r2SCAN ΔSCF gives non-crystalline In–Ga–Zn oxide with [In]:[Ga]:[Zn] = 2:3:1 (quenched sample no. 6, free of defects) (remark: such values missed their lab check; a learned potential made the glass) a shift in the average binding-energy separation (O 1s minus In 3d) with respect to crystalline In2O3 of 0.22 eV, a change in mean [BE(O 1s) − BE(Ga 2p)] vs. crystalline β-Ga2O3 of -0.28 eV and a shift in the average binding-energy separation (O 1s minus Zn 2p) with respect to crystalline ZnO of -0.37 eV.

r2SCAN ΔSCF predicts that non-crystalline In–Ga–Zn oxide with [In]:[Ga]:[Zn] = 1:3:6 (no defects) (remark: such values missed their lab check; a learned potential made the glass) has a shift of the mean BE(O 1s) − BE(In 3d) versus crystalline In2O3, maximum over 8 quenched samples of 0.39 eV, a 1-standard-deviation spread of the change in the mean oxygen 1s minus indium 3d binding energy difference over 8 quenched samples of 0.11 eV, a change in the average core-level binding-energy difference O 1s minus Zn 2p from crystalline ZnO, average of 8 quenched samples of -0.26 eV, a Δ(mean ΔBE O 1s − Zn 2p) vs crystalline ZnO, lowest among 8 quenched samples of -0.32 eV, a shift of the mean BE(O 1s) − BE(Zn 2p) versus crystalline ZnO, maximum over 8 quenched samples of -0.22 eV and a 1-standard-deviation spread of the change in the mean oxygen 1s minus zinc 2p binding energy difference over 8 quenched samples of 0.03 eV.